When the reaction P-O + HF → P-F + H-O of one molecule with one P-O bond in borophosphosilicate glass with three B and two P to 14 Si (modelled as Si28B6P4O75) (at one 1.56 Å bond picked as typical, with the attacked P bonded to 4 O, and the leaving O to 1 P and 1 Si at an angle of 151° to the bond, in the product) is calculated with r2SCAN+rVV10 (remark: the glass is a bond-switching model), the distance from the attacked P to the leaving O is 3.57 Å, the distance from the attacked P to the molecule's F is 1.55 Å, the distance from the molecule's F to the transferred H is 3.95 Å and the distance from the leaving O to the transferred H is 0.99 Å.
We ran r²SCAN on Al at the coincidence interface of Cu(111) with Ta-terminated trigonal Ta2N(0001) (one solute atom per 0.72 nm², matched at 13:9 surface cells, rotated by 13.9°, Ta2N strained by -1.2% and -1.2%) (remark: not checked against measurements; an idealized interface, with no sites tried inside the Ta2N; the conductor would break within itself first) and found that its free-surface segregation energy from a substitutional site in bulk Cu (negative if bound) (solute on the Ta2N fracture surface) is 0.56 eV.
We ran r2SCAN on HSE06 geometries on the Zn$_{\mathrm{Si}}$–In$_{\mathrm{Si}}$ center in diamond cubic Si (charge 0, spin 1/2, about Cs symmetry, nucleus: Si with 4 Si at 2.35 to 2.36 Å, 3.78 Å from the atom with the most spin, mean of 2 alike) (remark: the cell is far too small for this state) and found that its net spin on the atom (in its Voronoi cell) is 0.012 electrons.
We ran r2SCAN+rVV10 on the reaction HfCpCl3 → Hf(C5H5)Cl2* + Cl* (HfCpCl3 = trichloro(cyclopentadienyl)hafnium) at a full inhibitor layer of acetylacetone (enol) (bound by Hacac → C5H7O2* + ½ H2; 2.7 per nm²), less one molecule per cell, on clean (111) surface of copper (1.48 nm² cell) (remark: the inhibitors move aside, over an unknown barrier) and found that its Bader charge of the reacting Hf atom at the transition state is 2.13 e and its Bader charge of the reacting Cl atom at the transition state is -0.63 e.
We ran r2SCAN molecular dynamics on one impact of a neutral 8 eV He atom on pristine tungsten (100) surface (incident along the normal, on a line that passes 0.90 Å from W at the top and 1.31 Å from W 1.5 Å below the top, slab at 0 K, depths below the host's highest atom, negative above it) (remark: one trajectory, not a mean) and found that its distance from the projectile to its nearest atom (at 0.7 fs) is 3.49 Å, its distance from the projectile to its nearest atom (at 4 fs) is 2.87 Å, its distance from the projectile to its nearest atom (at 7.3 fs) is 2.26 Å, its distance from the projectile to its nearest atom (at 10.8 fs) is 1.68 Å, its distance from the projectile to its nearest atom (at 14.7 fs) is 1.32 Å and its distance from the projectile to its nearest atom (at 15.5 fs) is 1.35 Å.
When the Si-N cleavage reaction in silicon nitride wet etching by aqueous HF$_{2}$⁻ (model cluster SiF$_{3}$-N(SiH$_{3}$)$_{2}$) (3 further explicit waters, etchant at 1 mol/L, associative path) is calculated with ωB97M-V/SMD//B3LYP-D4 (remark: this method missed its lab check; ωB97M-V's Si-N barriers are far below those from measured etch rates), the gas-phase electronic part of the Gibbs energy barrier at 25 °C is 63.7 kJ/mol, the continuum solvation part of the Gibbs energy barrier at 25 °C is -35.2 kJ/mol, the zero-point part of the Gibbs energy barrier at 25 °C is -3.9 kJ/mol, the thermal enthalpy part of the Gibbs energy barrier at 25 °C is -2.7 kJ/mol and the entropic (-TΔS) part of the Gibbs energy barrier at 25 °C is 5.0 kJ/mol.
We ran HSE06 ΔSCF on r2SCAN geometries on an In atom (neighbours O at 2.12, 2.13, 2.15, 2.20 and 2.23 Å; nearest metal Zn at 3.11 Å; 3.04 Å from the defect) at interstitial H (charge +1; as a hydroxyl; nearest metals In at 2.6 Å, Zn at 2.6 Å, In at 2.7 Å, In at 2.9 Å and In at 3.0 Å) in a-In-Zn-O (cation ratio In:Zn = 1:1) (remark: not checked against measurements; a learned potential made the glass; includes a lasting rearrangement of the glass; without the cell's charged background, about 0.2 eV higher per unit of positive charge) and found that its core-level In 3d binding-energy shift (relative to its element's mean in the defect-free film) is 0.11 eV.
We ran r²SCAN on a Ga atom (neighbours O at 1.80, 1.83 and 1.89 Å; H at 1.57 Å; nearest metal Zn at 2.72 Å; 1.57 Å from the defect) at an O vacancy holding two H (charge 0; as two H on metals; the missing O was bonded to 2 In and 1 Ga; nearest metals Ga at 1.9 Å, In at 2.3 Å, In at 2.3 Å, In at 3.5 Å and Zn at 4.0 Å) in amorphous InGaZnO4 of low density (4.75 g/cm³) (remark: not checked against measurements; a learned potential made the glass; with the core hole its sign may differ) and found that its initial-state Ga 1s binding-energy shift (relative to its element's mean in the defect-free film) is 0.00 eV and its initial-state Ga 1s binding-energy shift (relative to the same atom without the defect) is 0.16 eV.
When an O vacancy with 2 N in place of 2 O beside it near the interface of amorphous Al2O3 on amorphous InGaZnO4 (5.1 Å into the amorphous Al2O3 from interface 1) is calculated with TASK (remark: one site in one model; includes a wider rearrangement of the stack; the same calculation in HSE06 missed its lab check), the transition level above valence band of amorphous InGaZnO4 (+3/+2) is 1.01 eV.
When the gas-phase ion-pair formation e⁻ + VMe3 → VMe2⁺ (rearranged) + CH3⁻ + e⁻ is calculated with B2GP-PLYP-D3(BJ)//ωB97X-D3(BJ) (remark: not checked against measurements), the thermochemical threshold energy at 0 K is 8.68 eV.
We ran PBE0-D3(BJ)//ωB97X-D3(BJ) on gaseous SnCl3(NHMe) (name: trichloro(methylamido)tin) (remark: not checked against measurements; the ion is at best metastable) and found that its adiabatic ionization energy is 8.70 eV.
When an In atom (bonded to 5 O; 3.78 Å from the defect) at an O vacancy (charge +2; the missing O was bonded to 1 In, 1 Ga and 2 Zn; nearest metals Zn at 2.4 Å, In at 2.5 Å, Zn at 2.7 Å, Zn at 2.9 Å and Ga at 3.0 Å) in amorphous In-Ga-Zn oxide (In:Ga:Zn = 1:1:2) is calculated with r²SCAN (remark: not checked against measurements; a learned potential made the glass; includes a lasting rearrangement of the glass; without the cell's charged background, about 0.2 eV higher per unit of positive charge; with the core hole its sign may differ), the initial-state In 1s binding-energy shift (relative to its element's mean in the defect-free film) is 0.57 eV and the initial-state In 1s binding-energy shift (relative to the same atom without the defect) is 0.41 eV.
We ran r2SCAN-D4//ωB97X-D3(BJ) on dissociative electron attachment to gas-phase MgCl(OH) yielding Mg(OH)⁻ + Cl (remark: not checked against measurements) and found that its thermochemical threshold energy at 0 K is 3.73 eV.
We ran r²SCAN on an O atom (bonded to 3 In and 1 Zn; 2.97 Å from the defect) at interstitial H (charge +1; as a hydroxyl; nearest metals Zn at 2.4 Å, Ga at 2.4 Å, In at 2.4 Å, Ga at 2.8 Å and In at 2.8 Å) in amorphous multicomponent oxide with In, Ga and Zn cations in a mole ratio of 1:2:1 (remark: not checked against measurements; a learned potential made the glass; without the cell's charged background, about 0.2 eV higher per unit of positive charge; with the core hole its sign may differ) and found that its initial-state O 1s binding-energy shift (relative to its element's mean in the defect-free film) is 0.27 eV and its initial-state O 1s binding-energy shift (relative to the same atom without the defect) is -0.01 eV.
We ran optB88-vdW//rev-vdW-DF2 on HCHO(a) → CH$_{2}$(a) + O(a) on the Al-terminated (100) face of RuAl (remark: the same calculation in rev-vdW-DF2 missed its lab check) and found that its activation barrier from the adsorbed reactant is 0.79 eV and its energy of the transition state relative to the gas-phase reactant is -1.21 eV.
When (Al, Sb) co-doped anatase TiO$_{2}$ (4 Al_Ti + 4 Sb_Ti in 8 f.u.) (lowest arrangement found, stress-free, space group P2/c) is calculated with r2SCAN+rVV10 (remark: not checked against measurements), the shortest lattice constant is 3.794 Å, the middle lattice constant is 3.794 Å, the longest lattice constant is 9.428 Å, the volume per formula unit is 33.93 Å³ and the largest displacement from an ideal site is 0.08 Å.
We ran PBE0-D3(BJ)//ωB97X-D3(BJ) on the gas-phase ligand exchange MoF5 + Zn(C2H5)2 → Mo(C2H5)F4 + Zn(C2H5)F (remark: not checked against measurements) and found that its reaction enthalpy at 298 K is -50.4 kJ/mol.
We ran PBE0-D3(BJ)//ωB97X-D3(BJ) on gaseous Cl2 (name: chlorine) (remark: not checked against measurements) and found that its vertical electron affinity is 0.83 eV and its anion vertical detachment energy is 4.22 eV.
When the gas-phase abstraction pathway from TaF$_{5}$ + SiH$_{3}$ to TaF$_{4}$ + SiH$_{3}$F is calculated with transition-state theory with Eckart tunneling on PW6B95-D3(BJ)//ωB97X-D3(BJ) (remark: not checked against measurements; strong spin-orbit coupling is left out), the log10 of the rate constant in cm³ molecule⁻¹ s⁻¹ (100 °C, high-pressure limit) is -13.9, the log10 of the rate constant in cm³ molecule⁻¹ s⁻¹ (200 °C, high-pressure limit) is -13.8, the log10 of the rate constant in cm³ molecule⁻¹ s⁻¹ (300 °C, high-pressure limit) is -13.7 and the log10 of the rate constant in cm³ molecule⁻¹ s⁻¹ (400 °C, high-pressure limit) is -13.6.
When the third transition state in the aqueous cleavage of the Si-O bond of Si(CH3)(OH)2-OSiH3 (a cluster model of a low-k organosilicate) by H2F3⁻ (3 further explicit waters, etchant at 1 mol/L, associative path; at this point: Si-O breaks and 2 H transfers) is calculated with ωB97M-V/SMD//B3LYP-D4, the Si-O Wiberg bond order (bond to the leaving group) is 0.34, the intrinsic atomic orbital charge on the central Si is 1.82 e and the intrinsic atomic orbital charge on the leaving O is -0.91 e.
We ran PBE0-D3(BJ)//ωB97X-D3(BJ) on gaseous TiCl(OMe)2 (name: chlorodimethoxotitanium) (remark: not checked against measurements) and found that its vertical ionization energy is 7.63 eV, its adiabatic ionization energy is 7.36 eV and its vertical electron affinity is 0.22 eV.
When the decomposition of adsorbed CNH$_{2}$ to adsorbed NH$_{2}$ and adsorbed atomic carbon over the Si-terminated (021) surface of C49-phase TiSi$_{2}$ (lattice constants a < c < b) is calculated with optB88-vdW//rev-vdW-DF2 (remark: the same calculation in rev-vdW-DF2 missed its lab check), the activation barrier from the adsorbed reactant is 0.42 eV.
We ran transition-state theory on HSE06-D3(BJ)//r2SCAN+rVV10 on bis(ethylcyclopentadienyl)ruthenium adsorbed on a full inhibitor layer of trimethoxy(propyl)silane (bound by Si(nPr)(OMe)3 + H* → SiC5H13O2* + CH4O; 1.6 per nm²) on OH-terminated amorphous Ta$_{2}$O$_{5}$ (4.7 OH nm⁻²) (1.27 nm² cell) (remark: not checked against measurements; one patch of a glass that a learned potential made; the slab has a lower form; with estimated vibrations) and found that its Arrhenius activation energy of molecular desorption (250 °C) is 0.92 eV, its log10 of the rate constant of molecular desorption in s⁻¹ (150 °C) is 7.2, its log10 of the rate constant of molecular desorption in s⁻¹ (250 °C) is 9.4 and its log10 of the rate constant of molecular desorption in s⁻¹ (350 °C) is 10.8.
When the reaction O-H* + MoO2Br2 → O-MoOBr2(OH)* on methylated amorphous SiO$_{2}$ with 2.8 × 10¹⁴ Si-CH$_{3}$/cm² and 1.4 × 10¹⁴ OH/cm² (SiOCH model) (1.45 nm² cell) is calculated with ωB97M-V//r2SCAN+rVV10 (remark: r2SCAN+rVV10 missed its lab check on barriers; one patch of a glass that a learned potential made; the slab may have a lower form), the activation barrier (from the adsorbed state) is 1.30 eV and the transition-state energy (relative to the separated reactants) is 0.58 eV.
When an In atom (bonded to 7 O; 3.90 Å from the defect) at an O vacancy (charge 0; the missing O was bonded to 1 In and 3 Zn; nearest metals In at 1.5 Å, Zn at 1.5 Å, Zn at 2.4 Å, Zn at 2.9 Å and In at 3.5 Å) in amorphous multicomponent oxide with In, Ga and Zn cations in a mole ratio of 5:1:6 is calculated with LAK on r2SCAN geometries (remark: such values missed their lab check, which had only other elements; a learned potential made the glass; it may ionize in a larger cell), the quadrupole coupling C_Q of ¹¹⁵In is 175 MHz.
We ran r²SCAN on 3C-SiC (F-43m) containing 1.5×10²¹ cm⁻³ of substitutional B_Si (3.12% of the Si sublattice) (periodic array of neutral dopants, at the undoped r2SCAN lattice, no spin-orbit coupling) (remark: not checked against measurements) and found that its dopant scattering potential for holes (rms matrix element times cell volume, between states 0.72 Å⁻¹ apart and 0.16 eV from the band edge) is 24 eV Å³.
When the band of the Ge-H stretch of GeH bonded to Ge and two Si (one mode per cell) at the reacting site before the step Si-H* + MoO2Cl2 → Si-MoO2Cl* + HCl on H-terminated Si$_{0.5}$Ge$_{0.5}$(100)-(2×1) (one H per dimer atom) (1.2 nm² cell) is calculated with GGA-PBEsol (remark: not checked against measurements; one random arrangement of the alloy), the infrared intensity (per cell, field normal to the surface) is 14 km/mol.
When an O atom (bonded to 2 In and 1 Zn; 3.12 Å from the defect) at interstitial H (charge +1; as a hydroxyl; nearest metals Zn at 2.4 Å, In at 2.7 Å, In at 2.9 Å, In at 2.9 Å and In at 2.9 Å) in amorphous In-Ga-Zn oxide (In:Ga:Zn = 5:1:3) is calculated with LAK on r2SCAN geometries (remark: such values missed their lab check; a learned potential made the glass; includes a lasting rearrangement of the glass), the quadrupole coupling C_Q of ¹⁷O is 4.90 MHz.
When an extra Al atom in porous OSG (SiCOH) with CH3:Si = 2:3 (charge +2, mean over cells' lowest sites) is calculated with r²SCAN (remark: the glass is a bond-switching model), the Bader charge of Al is 1.84 e and the net spin moment is 1 μB.
When [Si(C$_{2}$H$_{4}$NO$_{2}$)(OH)$_{4}$]- in aqueous media (trigonal bipyramidal, singlet, ligand bound by 1 amine N; ligand, in any protonation state: glycinate) is calculated with B3LYP-D4/C-PCM with 12 explicit outer waters, the mean bond length from Si to the ligand's amine N is 2.045 Å, the mean bond length from Si to hydroxide is 1.690 Å, the number of hydrogen bonds donated to the outer waters is 3 and the number of hydrogen bonds accepted from the outer waters is 7.
We ran r2SCAN+rVV10 on the reaction Ti-O + H2O → Ti-OH + H-O of one molecule with one Ti-O bond in a-TiO$_{2}$ (at one 1.88 Å bond picked for a low transition state, with the attacked Ti bonded to 5 O, and the leaving O to 3 Ti at angles of 101° and 127° to the bond) (remark: barely checked against measurements; a learned potential made the glass; other bonds change too; probably about 0.2 eV too low, to judge by coupled cluster on molecules; the search is unsure in glasses with a metal; the attacked bond doesn't fully break) and found that its transition-state energy (relative to the free gas and the empty glass) is -0.31 eV and its activation barrier (from the molecule's lowest state beside the bond) is 0.74 eV.
We ran r²SCAN on fluorine substituting for oxygen in amorphous indium gallium zinc oxide (In:Ga:Zn = 2:1:1) (at an O site originally bonded to Zn at 1.97 Å, In at 2.16 Å, In at 2.18 Å, In at 2.26 Å) (remark: a learned potential made the glass; not checked against measurements; one site in one model) and found that its transition level below conduction band (+1/-1) is -0.92 eV.